Computed values

DFT (r2SCAN) gives LiPd2F5 (I4_1/amd, #141) a mass per unit volume of 4.36 g/cm3, a formation energy ΔE_cp relative to the most competing phases of 97 meV atom⁻¹ and a cohesion energy of 3.53 eV atom⁻¹.
DFT (PBE) gives GaMo4Se8 (Imm2) a mass per unit volume of 6.62 g/cm3, a formation energy ΔE_cp relative to the most competing phases of 59 meV atom⁻¹ and a cohesion energy of 4.35 eV atom⁻¹.
DFT (r2SCAN) gives La3Ta2P2N4 (I4/mmm, #139) a mass per unit volume of 7.80 g/cm3, a formation energy ΔE_cp relative to the most competing phases of 50 meV atom⁻¹, a cohesion energy of 6.43 eV atom⁻¹ and a density of states at the Fermi level of 0.15 per eV per atom.
DFT (r2SCAN) predicts that SrThB4C4 (P4/m, #83) (without spin polarization) has a mass per unit volume of 6.00 g/cm3, a cohesion energy of 6.72 eV atom⁻¹ and a density of states at the Fermi level of 0.202 per eV per atom.
r2SCAN+rVV10 predicts that SrIn2As2 (P6_3/mmc, #194) has a mass per unit volume of 5.52 g/cm3, a formation energy ΔE_cp relative to the most competing phases of -61 meV atom⁻¹ and a cohesion energy of 3.47 eV atom⁻¹.
DFT (r2SCAN) gives Mn2SiO4 (Pmn2_1, #31) a mass per unit volume of 3.50 g/cm3 and a cohesion energy of 5.61 eV atom⁻¹. When Mn2SiO4 (tephroite, Pnma) is measured, the density is 4.11 g/cm³.
DFT (r2SCAN) predicts that V5Al2B4 (Immm) has a mass per unit volume of 5.02 g/cm3, a cohesion energy of 5.71 eV atom⁻¹ and a density of states at the Fermi level of 0.487 per eV per atom.
r2SCAN+U gives LuMgV2O6 (P21) a mass per unit volume of 6.41 g/cm3 and a formation energy ΔE_cp relative to the most competing phases of 48 meV atom⁻¹.
DFT (PBE) predicts that CoPdO2 delafossite has a mass per unit volume of 7.77 g/cm3, a formation energy ΔE_cp relative to the most competing phases of -76 meV atom⁻¹, a cohesion energy of 4.59 eV atom⁻¹ and a density of states at the Fermi level of 0.18 per eV per atom.
DFT (PBE) gives Sr2AlSbO6 (Fm-3m, #225) a mass per unit volume of 5.75 g/cm3, a formation energy ΔE_cp relative to the most competing phases of 11 meV atom⁻¹ and a cohesion energy of 5.28 eV atom⁻¹.
DFT (r2SCAN) predicts that double perovskite NaBa2ReO6 has a mass per unit volume of 6.74 g/cm3, a formation energy ΔE_cp relative to the most competing phases of -99 meV atom⁻¹ and a cohesion energy of 5.52 eV atom⁻¹.
DFT (r2SCAN) gives Zr10Pb3Bi3 (P-62m, #189) a mass per unit volume of 9.45 g/cm3, a formation energy ΔE_cp relative to the most competing phases of 9 meV atom⁻¹, a cohesion energy of 4.91 eV atom⁻¹ and a density of states at the Fermi level of 0.66 per eV per atom.